Within PBEsol ΔSCF on r2SCAN+rVV10 geometries, an F atom (in F5W; bonded to W, and to Co of the surface; F-W 1.95 Å, F-surface Co 2.14 Å; one of 2 alike) of the adsorbed product of the step WF6 → WF5* + F* on adsorbate-free Co(0001) (coverage 1.19 per nm²) (remark: not checked against measurements; the product may have lower forms) is found to have a BE(F 1s) + Φ(adsorbate-free surface) − BE(F 1s, F bonded to W in WF6 gas) of -3.81 eV.
An F atom (in C4F6; bonded to C; F-C 1.37 Å; one of 3 alike) of reacted hexafluorobutadiene (inserted into a surface Ge-Si bond) on (100)-oriented Si0.5Ge0.5 in the 2×1 dimer reconstruction with one chemisorbed H at every dimer atom (coverage 0.82 per nm²) was studied in r2SCAN ΔSCF on r2SCAN+rVV10 geometries (remark: not checked against measurements; one random arrangement of the alloy; other products may be lower), where its core-level F 1s binding-energy shift relative to F bonded to C in gaseous C4F6, F-C 1.31 Å equals -3.41 eV, its initial-state part of the F 1s shift (relative to F bonded to C in gaseous C4F6, F-C 1.31 Å) equals -1.51 eV and its final-state (screening) part of the F 1s shift (relative to F bonded to C in gaseous C4F6, F-C 1.31 Å) equals -1.90 eV.
Within PBEsol ΔSCF on r2SCAN+rVV10 geometries, an F atom (in F3S; bonded to S; F-S 1.69 Å) of reacted SF4 (split into F3S (on Ru) and F (on Ru)) on adsorbate-free Ru(0001) (coverage 0.99 per nm²) (remark: not checked against measurements; other products may be lower) is found to have a ΔEB(F 1s) + Φ(adsorbate-free surface), relative to the average over 4 F bonded to S in gaseous SF4 of -4.99 eV.
An F atom (bonded to Si, and to Ti of the surface; one of 2 alike) of intact adsorbed SiF4 on (001)-oriented anatase TiO2 after surface hydroxylation (4.7 × 10¹⁴ terminal OH groups/cm²) (coverage 0.78 per nm²) was studied in r2SCAN ΔSCF on r2SCAN+rVV10 geometries (remark: not checked against measurements; the real surface's full reconstruction is left out), where its F 1s binding energy shift relative to F bonded to Si in gas-phase SiF4 equals -2.89 eV, its F 1s CLS in the initial-state approximation, relative to F bonded to Si in isolated SiF4 molecules equals -0.56 eV and its F 1s core-level shift minus its initial-state part, relative to F bonded to Si in gas-phase SiF4 equals -2.33 eV.
The F–Si complex (FO–SiHf) in hafnon (hafnium orthosilicate) (charge +1, atom: F with 1 Si at 1.65 Å and 1 Hf at 2.44 Å, part of the defect) was studied in HSE06 ΔSCF on r2SCAN geometries (remark: such values missed their lab check, which had only other elements), where its F 1s binding energy minus that of fluorine substituting for oxygen in charge state +1 equals -0.91 eV.
Within r2SCAN ΔSCF, F on O's site next to interstitial H in ZrSiO4 in I41/amd (charge 0, atom: F with 1 Si at 2.12 Å, 2 Zr at 2.19 to 2.25 Å and 7 O at 2.37 to 2.74 Å, part of the defect) (remark: such values missed their lab check, which had only other elements) is found to have a F 1s binding energy minus that of fluorine substituting for oxygen in charge state +1 of -3.14 eV, an initial-state contribution to the F 1s core-level shift relative to substitutional F on the O site in charge state +1 of -2.56 eV and a final-state relaxation contribution to the F 1s BE shift (reference: F on the O sublattice at charge +1) of -0.58 eV.
Within r2SCAN ΔSCF on r2SCAN+rVV10 geometries, an F atom (bonded to Hf; accepting an H bond from O; one of 2 alike) of intact adsorbed HfF4 on a-Si2N2O whose surface holds 1.7 NH2, 3.4 OH and 3.4 NH per nm² (coverage 0.85 per nm²) (remark: not checked against measurements; one small patch, and a learned potential made the glass; the surface is metastable, as it has a lower form) is found to have a F 1s binding energy shift relative to F bonded to Hf in gas-phase HfF4 of -2.75 eV, a F 1s CLS in the initial-state approximation, relative to F bonded to Hf in isolated HfF4 molecules of -1.52 eV and a F 1s core-level shift minus its initial-state part, relative to F bonded to Hf in gas-phase HfF4 of -1.23 eV.
An F atom (bonded to Xe) of intact adsorbed XeF2 on bare monoclinic-phase ZrO2 (-111) substrate (coverage 0.75 per nm²) was studied in PBEsol ΔSCF on r2SCAN+rVV10 geometries (remark: not checked against measurements; at best metastable, as a reacted form is lower; less sure, as electrons probably drifted into a level that the hole pulls down), where its F 1s binding energy shift relative to F bonded to Xe in gas-phase XeF2 equals -1.17 eV.
The F–Si complex (FO–SiY) in cubic yttrium(III) oxide in No. 206 (charge +2, on the Y site with 6 O at 2.25 to 2.33 Å, atom: F with 3 Y at 2.25 to 2.30 Å and 3 O at 2.75 to 2.81 Å, part of the defect) was studied in r2SCAN ΔSCF (remark: such values missed their lab check, which had only other elements), where its F 1s binding energy minus that of fluorine substituting for oxygen in charge state +1 equals -0.26 eV, its initial-state contribution to the F 1s core-level shift relative to substitutional F on the O site in charge state +1 equals -0.29 eV and its final-state relaxation contribution to the F 1s BE shift (reference: F on the O sublattice at charge +1) equals 0.03 eV.
An F atom (bonded to C; F-C 1.32 Å; one of 2 alike) of intact adsorbed hexafluoroacetylacetone (enol) on pristine MgO(100) (coverage 0.71 per nm²) was studied in PBEsol ΔSCF on r2SCAN+rVV10 geometries (remark: not checked against measurements; at best metastable, as a reacted form is lower; a bond of the surface opens), where its core-level F 1s binding-energy shift (relative to F bonded to C in gaseous Hhfac, F-C 1.35 Å) equals -1.34 eV.
An F atom (in C4F3; bonded to C; F-C 1.30 Å) of reacted hexafluorobutadiene (split into 3 × F (on Al) and C4F3 (on Al and N)) on pristine AlN(10-10) (coverage 1.08 per nm²) was studied in r2SCAN ΔSCF on r2SCAN+rVV10 geometries (remark: not checked against measurements; other products may be lower), where its core-level F 1s binding-energy shift relative to F bonded to C in gaseous C4F6, F-C 1.31 Å equals -2.82 eV, its initial-state part of the F 1s shift (relative to F bonded to C in gaseous C4F6, F-C 1.31 Å) equals -1.19 eV and its final-state (screening) part of the F 1s shift (relative to F bonded to C in gaseous C4F6, F-C 1.31 Å) equals -1.63 eV.
An F atom (bonded to W; one of 6 alike) of intact adsorbed WF6 on pristine GaAs(110) (coverage 0.74 per nm²) was studied in PBEsol ΔSCF on r2SCAN+rVV10 geometries (remark: not checked against measurements; less sure, as electrons probably drifted into a level that the hole pulls down), where its F 1s binding energy shift relative to F bonded to W in gas-phase WF6 equals -3.30 eV.
Within r2SCAN ΔSCF on r2SCAN+rVV10 geometries, an F atom (bonded to C; one of 2 alike) of intact adsorbed CF2 on adsorbate-free Al(111) (coverage 0.91 per nm²) (remark: not checked against measurements; at best metastable, as a reacted form is lower) is found to have a BE(F 1s) + Φ(adsorbate-free surface) − BE(F 1s, F bonded to C in CF2 gas) of -5.82 eV, a F 1s BE shift, initial-state part (adsorbate-free surface WF added, reference: F bonded to C in gas-phase CF2) of -2.21 eV and a F 1s BE shift due to final-state effects, referenced to F bound to C in CF2 vapor (WF of the adsorbate-free surface added to the BE) of -3.61 eV.
An F atom (in ClF2; bonded to Cl, and to Zn of the surface) of reacted ClF3 (split into ClF2 (on O and Zn) and F (on Zn)) on bare wurtzite ZnO(10-10) (coverage 0.75 per nm²) was studied in HSE06 ΔSCF on r2SCAN+rVV10 geometries (remark: not checked against measurements; other products may be lower; less sure, as electrons probably drifted into a level that the hole pulls down), where its F 1s core-level shift vs. the mean of the 3 F atoms bonded to Cl in gas-phase ClF3 equals -3.29 eV.
An F atom (in CF2; bonded to C; one of 2 alike) of reacted CF2 (turned into CClF2 (with Cl from the slab, on Si)) on Cl-capped Si(111) with Cl bonded 1:1 to the top-layer Si atoms (coverage 0.87 per nm²) was studied in PBEsol ΔSCF on r2SCAN+rVV10 geometries (remark: not checked against measurements; other products may be lower), where its F 1s binding energy shift relative to F bonded to C in gas-phase CF2 equals -3.56 eV.
The S–F complex (S_C–F_i) in 4H-silicon carbide (4H polytype, charge -1, on the C site with 4 Si at 1.88 to 1.90 Å, atom: F with 3 Si at 1.88 to 1.93 Å, 5 C at 2.29 to 2.35 Å and 1 S at 2.32 Å, part of the defect) was studied in PBEsol ΔSCF on r2SCAN geometries (remark: such values missed their lab check, which had only other elements), where its F 1s binding energy minus that of fluorine substituting for carbon in charge state +1 equals -2.46 eV.
An F atom (in F3S, which has no bond to the surface; bonded to S; one of 3 alike) of reacted SF6 (split into F3S (with no bond to the surface) and 3 × F (on Cu)) on bare Cu(100) (coverage 0.99 per nm²) was studied in RPBE ΔSCF on r2SCAN+rVV10 geometries (remark: not checked against measurements; other products may be lower; a charge-transfer final state, so the main line may lie higher), where its BE(F 1s) + Φ(adsorbate-free surface) − BE(F 1s, F bonded to S in SF6 gas) equals -2.94 eV.
Within HSE06 ΔSCF on r2SCAN+rVV10 geometries, an F atom (bonded to Al of the surface) of reacted SF4 (split into F3S (on O) and F (on Al)) on bare α-Al2O3(0001) (coverage 0.73 per nm²) (remark: not checked against measurements; other products may be lower) is found to have a F 1s core-level shift vs. the mean of the 4 F atoms bonded to S in gas-phase SF4 of -4.52 eV.
An F atom (bonded to Mo; F-Mo 1.84 Å; one of 2 alike) of intact adsorbed MoF6 on hydroxylated m-HfO2(001) at a bridging OH coverage of 7.6 nm⁻² (coverage 0.95 per nm²) was studied in r2SCAN ΔSCF on r2SCAN+rVV10 geometries (remark: not checked against measurements; at best metastable, as a reacted form is lower; less sure, as electrons probably drifted into a level that the hole pulls down), where its F 1s binding energy shift relative to F bonded to Mo in gas-phase MoF6 equals -2.91 eV and its F 1s core-level shift minus its initial-state part, relative to F bonded to Mo in gas-phase MoF6 equals -1.49 eV.
Within PBEsol ΔSCF on r2SCAN+rVV10 geometries, an F atom (bonded to C, and to Ti of the surface) of intact adsorbed CH3F on clean C54 TiSi2(001) surface (coverage 0.64 per nm²) (remark: not checked against measurements; the thin slab distorts; the surface is metastable, as it has a lower form) is found to have a BE(F 1s) + Φ(adsorbate-free surface) − BE(F 1s, F bonded to C in CH3F gas) of -1.47 eV.
The La–vacancy complex (LaCa–VF) in calcium fluoride in No. 225 (charge 0, atom: F with 3 Ca at 2.39 Å and 1 La at 2.42 Å, 2.4 Å from the defect) was studied in PBEsol ΔSCF on r2SCAN geometries (remark: such values missed their lab check, which had only other elements), where its F 1s BE shift vs. pristine crystal equals 0.22 eV.
An F atom (bonded to 2 Al of the surface) of reacted SF4 (split into S (on Al and Ni), 2 × F (on Al and Ni) and 2 × F (on Al)) on bare NiAl(110) (coverage 1.08 per nm²) was studied in r2SCAN ΔSCF on r2SCAN+rVV10 geometries (remark: not checked against measurements; other products may be lower), where its ΔEB(F 1s) + Φ(adsorbate-free surface), relative to the average over 4 F bonded to S in gaseous SF4 equals -4.14 eV, its initial-state part of the F 1s shift (relative to F bonded to S in gaseous SF4, a mean over 4 such atoms, after adding the adsorbate-free surface's work function) equals -1.03 eV and its final-state (screening) part of the F 1s shift (relative to F bonded to S in gaseous SF4, a mean over 4 such atoms, after adding the adsorbate-free surface's work function) equals -3.11 eV.
Within r2SCAN ΔSCF on r2SCAN+rVV10 geometries, an F atom (in ClF, which has no bond to the surface; bonded to Cl; accepting an H bond from N) of reacted ClF3 (split into ClF2 (with no bond to the surface) and F (on N)) on β-Si3N4(0001) slab terminated by 6.0 NH2 and 6.0 NH per square nanometer of surface (coverage 0.67 per nm²) (remark: not checked against measurements; other products may be lower; less sure, as electrons probably drifted into a level that the hole pulls down) is found to have a F 1s core-level shift vs. the mean of the 3 F atoms bonded to Cl in gas-phase ClF3 of -4.68 eV and a final-state (screening) contribution to the F 1s binding-energy shift relative to F bonded to Cl in gaseous ClF3, averaged over 3 such atoms of -1.54 eV.
An F atom (bonded to 3 La of the surface; F-surface La 2.51 to 2.62 Å; one of 2 alike) of reacted hexafluorobutadiene (split into 3 × F (on La) and C4F3 (on La and O)) on bare hexagonal La2O3(0001) (coverage 0.83 per nm²) was studied in r2SCAN ΔSCF on r2SCAN+rVV10 geometries (remark: not checked against measurements; other products may be lower; a little less sure, as it converged slowly), where its core-level F 1s binding-energy shift (relative to F bonded to C in gaseous C4F6, a weighted mean over 6 such atoms) equals -6.11 eV and its final-state (screening) part of the F 1s shift (relative to F bonded to C in gaseous C4F6, a weighted mean over 6 such atoms) equals -2.08 eV.